Calculated properties

Task: estimate the PBEsol result for ZrNb4VIr2 (space group P-4m2, tetragonal).
Answer: electronic density of states near the Fermi level (within about 0.4 eV) 0.792 states/eV per atom and alloy formation enthalpy from the P-4m2 parent compounds ZrNb5Ir2 and ZrV5Ir2 13.28 meV atom⁻¹

Q: What does TM give for ordered Cd0.25Hg0.75S (space group Amm2, orthorhombic)?
A: The volume is 27.0 Å³ per atom.

Task: estimate the r2SCAN result for As substituting for Sn (10-fold site) in Pd2AgSn4 (space group R-3m) (1 in 16).
Answer: lattice constant a 4.373 angstrom, unit-cell edge length c 27.75 angstrom, mean distance between the dopant and its 10 nearest neighbours 3.004 angstrom and change in average atomic volume -0.861 %

Q: What does r2SCAN+SOC give for a sheet of TiSn2S2Se4 (space group C2/m) (2 layers)?
A: The theoretical Eg^dir is 0.574 eV.

Task: estimate the r2SCAN result for V(Pd)[0] (6-fold site) in CaPdNi2 (space group R-3m, rhombohedral) (36-atom cell, from the pure elements).
Answer: ΔEf 2.30 eV

Q: What does r2SCAN give for a (100)-oriented surface of Si7C (space group I-42m, tetragonal) (7.8 Å film)?
A: The mean nearest-neighbour distance is 2.111 angstrom, the slab thickness between the outermost nuclei is 6.015 angstrom and the separation of the closest pair of atoms is 1.939 angstrom.

Q: What does r2SCAN+SOC give for V(Nb)[0] (next to 1 Ge and 13 Nb) in Nb8Ge (space group Fmmm, orthorhombic) (36-atom cell)?
A: The electronic density of states near the Fermi level (within about 0.4 eV) is 0.961 states/eV per atom.

Q: What does HSE06+D3 give for YBiO2I2 (space group P4mm, tetragonal)?
A: The theoretical electronic band gap is 2.67 eV.

Q: What does PBEsol give for the (010) surface of K2CuNbSe4 (space group Fddd) (10.0 Å film)?
A: The surface energy is 0.24 J/m².

Task: estimate the r2SCAN result for Fe6Ge2P (space group P-62m, hexagonal).
Answer: electronic density of states near the Fermi level (within about 0.4 eV) 0.618 states/eV per atom, DOS spin polarization near EF -53.18 % and maximum local spin moment 2.499 μ_B

Q: What does HSE06 give for Bi(Sc) (site 2 of 2) in Sc6SiSe3S2 (space group C2/m, monoclinic) (1 in 18)?
A: The electronic density of states near the Fermi level (within about 0.4 eV) is 0.343 states/eV per atom.

Q: What does WC give for GaAl3As2Sb2 (space group Cm, monoclinic) (remark: doubtful: it includes the strain energy of another functional's geometry)?
A: The enthalpy of formation is -0.25 eV atom⁻¹.

Task: estimate the BEEF-vdW result for a slab model of the (110) surface of FeIr4Zn (about 8 Å thick) (remark: not the ground state).
Answer: electronic density of states near the Fermi level (within about 0.2 eV) 1.187 states/eV per atom, DOS spin polarization near EF 0.73 % and maximum local spin moment 2.698 μ_B

Q: What does r2SCAN+D3(BJ)-ATM give for Ag(Au) in MgScPtAu (space group F-43m, cubic) (1 in 16)?
A: The electronic density of states near the Fermi level (within about 0.4 eV) is 0.470 states/eV per atom.

Q: What does LDA give for the (100) surface of Ca3Ag2 (space group P4/mbm) (12.0 Å film) (remark: doubtful: it includes the strain energy of another functional's geometry)?
A: The surface energy is 0.77 J/m².

Q: What does MACE-MPA-0 (machine-learned potential) give for V(Pd)[0] in MnPdP (space group P4/nmm, tetragonal) (24-atom cell, from the pure elements)?
A: The ΔEf is 1.13 eV.

Q: What does HSE12s give for a (101)-oriented surface of Nb5Mo4Cu (space group P4/mmm, tetragonal) (9.4 Å film)?
A: The workfunction is 3.54 eV.

Task: estimate the PBEsol result for RhCo (space group P3m1, trigonal).
Answer: electronic density of states near the Fermi level (within about 0.4 eV) 1.274 states/eV per atom, DOS spin polarization near EF -12.66 %, polycrystalline shear modulus in the Voigt-Reuss-Hill approximation 119.3 GPa, polycrystalline Young's modulus (Hill) 310.0 GPa, elastic stiffness constant C11 448.1 GPa and elastic stiffness constant C12 173.2 GPa

Q: What does SevenNet-0 (machine-learned potential) give for rock-salt neptunium monoantimonide?
A: The enthalpy of formation is -0.19 eV atom⁻¹.

Q: What does r2SCAN give for ordered Sn0.75Ge0.25O2 (space group Immm, orthorhombic)?
A: The volume is 11.4 Å³ per atom.

Q: What does LDA give for a neutral S-on-Sn antisite in PbSnS2 (space group P-1) (32-atom cell, from the pure elements) (remark: doubtful: it includes the strain energy of another functional's geometry)?
A: The ΔEf is 1.40 eV.

Q: What does HSE06 give for Ta2NbB6 (space group P-31m)?
A: The electronic density of states near the Fermi level (within about 0.4 eV) is 0.273 states/eV per atom.

Q: What does PBEsol give for ordered Zr1.5Ti1.5Ir (space group R32, rhombohedral)?
A: The enthalpy of formation is -0.49 eV atom⁻¹.

Q: What does PET-OMat-S (machine-learned potential) give for NbW2AlN4 (space group P3m1)?
A: The volume is 11.9 Å³ per atom.